Calculated properties

Task: estimate the r2SCAN result for CdZnGe (Cmcm) (remark: doubtful: it relaxed to a cell whose proportions differ from the given one's by over 8%).
Answer: formation energy from the elements 0.18 eV/atom

Q: What does BEEF-vdW give for GdScO3 (Pnma)?
A: The magnetization M is 1.40 Bohr magnetons per atom.